Simulation summary

Crystal; Case; Theory; Remark; Total energy relative to the wurtzite structure [meV per formula unit]
rs-AlN with 29.2 cation% Sc; stress-free, Al34Sc14N48 SQS supercell, one configuration; r²SCAN+rVV10; this method missed its lab check; 127.6
Sc-substituted GaN in the layered hexagonal phase, kept flat, with Sc at 29.2% cation-site occupancy; stress-free, Ga34Sc14N48 SQS supercell, one configuration; r2SCAN; not checked against measurements; 246.2
rock-salt GaN co-doped with 25 at.% Zn and 25 at.% Ti (cation basis); stress-free, Ga24Zn12Ti12N48 SQS supercell, one configuration; LDA; the same calculation in r2SCAN+rVV10 missed its lab check; 426.5
La-substituted Al0.67Sc0.33N in the layered hexagonal phase, kept flat, with La at 2.08% cation-site occupancy; stress-free, Al31Sc16LaN48 SQS supercell, one configuration; r²SCAN+rVV10; not checked against measurements; 101.0
sphalerite-structure Al0.67Sc0.33N:La (8.33 at.% of cations); stress-free, Al28Sc16La4N48 SQS supercell, one configuration; HSE06 on r²SCAN+rVV10 geometries; not checked against measurements; 124.1
AlN, layered hexagonal, buckling suppressed by constraint, cation-site dopants Mg (4.17%) and Hf (4.17%); stress-free, Al44Mg2Hf2N48 SQS supercell, one configuration; r²SCAN+rVV10; not checked against measurements; 181.0
layered hexagonal polymorph of GaN (kept unbuckled) containing 8.33% magnesium in its cation sublattice and 8.33% oxygen in its anion sublattice; stress-free, Ga44Mg4N44O4 SQS supercell, one configuration; HSE06 on r²SCAN+rVV10 geometries; not checked against measurements; 416.1
Sc-substituted AlN in the layered hexagonal phase, kept flat, with Sc at 45.8% cation-site occupancy; stress-free, Al26Sc22N48 SQS supercell, one configuration; r2SCAN; not checked against measurements; 31.9
layered hexagonal (held flat) GaN with Sc on 41.7% of the cation sites; stress-free, one quasi-random Ga28Sc20N48 cell; HSE06 on r²SCAN+rVV10 geometries; not checked against measurements; 145.5
zinc blende AlN co-doped with 33.3% Ca and 16.7% Ta on the cation sites; stress-free, Al24Ca16Ta8N48 SQS supercell, one configuration; PBEsol; not checked against measurements; 68.2
layered hexagonal polymorph of AlN (kept unbuckled) containing 2.08% beryllium in its cation sublattice and 2.08% oxygen in its anion sublattice; stress-free, Al47BeN47O SQS supercell, one configuration; LDA; not checked against measurements; 183.5
Sc-substituted AlN in the layered hexagonal phase, kept flat, with Sc at 33.3% cation-site occupancy; stress-free, Al32Sc16N48 SQS supercell, one configuration; r²SCAN+rVV10; not checked against measurements; 75.6
AlN, layered hexagonal, buckling suppressed by constraint, cation-site dopants Zn (12.5%) and Zr (12.5%); stress-free, Al36Zn6Zr6N48 SQS supercell, one configuration; LDA; not checked against measurements; 134.6
rock salt AlN with Ca on 8.33% of the cation sites and Hf on 8.33% of the cation sites; stress-free, one quasi-random Al40Ca4Hf4N48 cell; r2SCAN; the same calculation in r2SCAN+rVV10 missed its lab check; 315.9
layered hexagonal polymorph of AlN (kept unbuckled) with boron on 25% of all metal sites and every other basal plane left dopant-free; no external stress, supercell composition Al36B12N48; r2SCAN; not checked against measurements; 324.6
rock salt Al0.83Sc0.17N with Ga on 33.3% of the cation sites; stress-free, one quasi-random Al24Ga16Sc8N48 cell; PBEsol; the same calculation in r2SCAN+rVV10 missed its lab check; 320.2
rs-GaN with 50 cation% Sc; stress-free, Ga24Sc24N48 SQS supercell, one configuration; r2SCAN; the same calculation in r2SCAN+rVV10 missed its lab check; 152.3
layered h-ZnO (constrained to planar sheets); at its own relaxed lattice constants; LDA; not checked against measurements; 124.4
rock-salt AlN co-doped with 12.5 at.% Mg and 12.5 at.% Si (cation basis); stress-free, Al36Mg6Si6N48 SQS supercell, one configuration; PBEsol; the same calculation in r2SCAN+rVV10 missed its lab check; 208.8
sphalerite-structure AlN:Sc (50 at.% of cations); stress-free, Al24Sc24N48 SQS supercell, one configuration; r2SCAN; not checked against measurements; 146.8
GaN:Zn (layered hexagonal, planarity enforced, Zn = 12.5% of cations, compensating V_N = 4.17% of N sites); stress-free, Ga42Zn6N46 SQS supercell, one configuration; PBEsol; not checked against measurements; 395.3
sphalerite-structure AlN:Sc (16.7 at.% of cations); stress-free, Al40Sc8N48 SQS supercell, one configuration; r2SCAN; not checked against measurements; 43.4
Al0.67Sc0.33N:Be (layered hexagonal, planarity enforced, Be = 6.25% of cations, compensating V_N = 2.08% of N sites); stress-free, Al29Sc16Be3N47 SQS supercell, one configuration; HSE06 on r²SCAN+rVV10 geometries; not checked against measurements; 92.2
zinc blende AlN with Er on 50% of the cation sites; stress-free, one quasi-random Al24Er24N48 cell; LDA; not checked against measurements; 149.3